ωB97X-D3(BJ) gives gaseous Pd(OH)⁺ (triplet, cation of: hydroxopalladium) a Hirshfeld charge on the Pd atom of 0.93 e, a Hirshfeld charge on the hydroxo ligand of 0.08 e, a Hirshfeld spin population on the Pd atom of 1.22 and a Hirshfeld spin population on the hydroxo ligand of 0.78. r2SCAN+rVV10//rev-vdW-DF2 predicts that surface-bound (CH3)3CN on silicon-terminated Mo3Si(110) (remark: the same calculation in rev-vdW-DF2 missed its lab check) has a formation energy (against CH4(g), NH3(g) and H2(g)) of 2.23 eV. PBEsol + dilute-defect thermodynamics with r2SCAN vibrations predicts that the point defect Cu_i in Cu2Al3 (P-3m1) (lowest-energy non-dumbbell interstitial found, in an open site) (remark: not checked against measurements) has a log10 of the equilibrium concentration per lattice site at 400 °C (stoichiometric crystal) of -2.4, a log10 of the equilibrium concentration per lattice site at 400 °C (0.2 at.% excess Al) of -2.5 and a log10 of the equilibrium concentration per lattice site at 400 °C (0.2 at.% excess Cu) of -2.4. DFT-PBEsol gives the point defect Ag_i in zinc-blende SiGe (ordered alloy, lowest-energy configuration along the migration path) (remark: not checked against measurements) a relaxation volume (charge +1, Fermi level at the valence band top) of 16.1 Å³ and a relaxation volume (charge +1, Fermi level at the conduction band bottom) of 13.0 Å³. DFT (r2SCAN) predicts that an O atom (bonded to 1 In, 1 Ga and 2 Zn; 2.81 Å from the defect) at an O vacancy (charge +2; the missing O was bonded to 1 Ga and 3 Zn; nearest metals Ga at 2.1 Å, Zn at 2.2 Å, Zn at 2.3 Å, Zn at 2.7 Å and Zn at 3.2 Å) in amorphous In-Ga-Zn oxide (In:Ga:Zn = 2:1:2) (remark: such values missed their lab check; a learned potential made the glass; includes a lasting rearrangement of the glass) has a quadrupole coupling C_Q of ¹⁷O of -2.58 MHz and a field-gradient asymmetry η of 0.66. HSE06-D3(BJ)//r2SCAN+rVV10 gives BaF2(111) (1.48 nm² cell) a highest occupied level of the slab (relative to vacuum) of -8.71 eV and a lowest unoccupied level of the slab (relative to vacuum) of -0.74 eV. r2SCAN ΔSCF on r2SCAN+rVV10 geometries gives a surface Al atom (bonded to 6 Ni and 4 Al, and to Mg of the adsorbate; 0.1 Å below the adsorbate-free surface's top heavy atom) beside intact adsorbed MgCp2 on bare NiAl(110) surface (1.08 nm⁻² coverage) (remark: its lab check passed, but had no case like this; partly dissociated, with a bond stretched by over 18%) a core-level Al 2p3/2 binding-energy shift (relative to the substrate's own line) of -0.15 eV, an initial-state part of the Al 2p3/2 shift (relative to the substrate's own line) of 0.07 eV and a final-state (screening) part of the Al 2p3/2 shift (relative to the substrate's own line) of -0.22 eV. B3LYP-D4/C-PCM predicts that the aqueous oxidation of the Si-Si bond of SiH2-SiH2 in the ring SiH2(SiH2)3 (a cluster model of amorphous silicon) by HO2⁻ (3 further explicit waters, etchant at 1 mol/L, multistep oxidation) (remark: this method missed its lab check) has a Gibbs energy rise at 25 °C (between the two points that set ωB97M-V's barrier) of 25.4 kJ/mol. DFT-PBEsol predicts that Rh3P2 (P-4m2) (DFT-r2SCAN optimised crystal structure) (remark: the lattice has imaginary phonons at 295 K in one or more functionals) has a mean Fermi velocity of 3.98 ×10⁵ m/s. rev-vdW-DF2 predicts that the reaction CH2CH* → CH2* + CH* on Co(0001) (remark: this method missed its lab check) has an activation barrier from the adsorbed reactant of 0.79 eV. ωB97M-V//ωB97X-D3(BJ) predicts that the gas-phase dissociative electron attachment e⁻ + Ga(EtCp)Me → GaMe + EtCp⁻ (remark: not checked against measurements) has a thermochemical threshold energy at 0 K of -0.54 eV. HSE06 on r2SCAN+rVV10 geometries predicts that the polar Pca2₁ phase of Hf0.5Zr0.5O2 with 6.25 cat.% Ga and compensating vacancies on 1.56% of O sites ((111) epitaxial film, biaxial strain of +2%, alloy modelled by one Hf15Zr15Ga2O63 SQS, spatially uniform switching by oxygen transit through the metal planes, via Pbcm) has a calculated band gap (at the transition state) of 4.88 eV. PBEsol (partly with r2SCAN force constants) + T-matrix and Boltzmann transport predicts that the point defect Ni_Ga in gallium(III) nitride (charge state 0, 3 unpaired spins, defect concentration 1e20 cm⁻³, isotropic average) (remark: the same calculation in r2SCAN missed its lab check; leaves out scattering by the defect's spin or reorientation) has a lattice thermal conductivity at 200 K of 319 W/(m K), a lattice thermal conductivity at 400 K of 141 W/(m K) and a lattice thermal conductivity at 600 K of 90.2 W/(m K). DFT (r2SCAN) gives Ga on In's site next to interstitial O in bixbyite In2O3 (Ia-3) (charge 0, C1 symmetry, atom: the defect's O, with 1 O, 1 Ga and 1 In as neighbours) an on-site force constant (stiffest axis, with all other atoms held) of 28.2 eV/Å², an on-site force constant (middle axis, with all other atoms held) of 14.4 eV/Å² and an on-site force constant (softest axis, with all other atoms held) of 2.84 eV/Å². hybrid DFT (HSE06) predicts that an O vacancy in the near-interface region of SiO2 on polar-face GaN (GaN(000-1)/a-SiO2, N face, interface 2, 4.1 Å into a-SiO2, site coordinated by 2 Si, Fermi energy at the GaN valence-band edge, vs. O2 molecules) (remark: one site in one model; not checked against measurements) has a formation energy (charge +2) of 3.10 eV, a formation energy (charge +1) of 4.19 eV and a formation energy (charge 0) of 5.00 eV. HSE06 on r2SCAN+rVV10 geometries gives a free-standing (001) film of 6 cation layers cut from polar orthorhombic (Pca21) HfO2 (polar axis c, at -1.5% biaxial strain, bare, faces named by its polarization as cut) (remark: not checked against measurements; the film left that phase as it relaxed, and what it became depends on the search; the k-mesh can miss a band edge) an ionisation energy (polarization's positive face) of 8.31 eV, an ionisation energy (polarization's negative face) of 8.31 eV, an electron affinity (polarization's positive face) of 2.98 eV, an electron affinity (polarization's negative face) of 2.99 eV and a calculated band gap (counting any surface states) of 5.32 eV.